crystal	space group	functional	theoretical band gap [eV]
Y2RuO7	C2/m	r²SCAN+rVV10	0.79